Simulation summary

| compound | symmetry | functional | remark | RbLiI2–KLiI2 mixing energy (Cmcm endmembers as reference) [meV/atom] |
|---|---|---|---|---|
| KRbLi2I4 | Amm2 | DFT (LDA) | doubtful: the cell and its end members may not have kept one structure | 1.263 |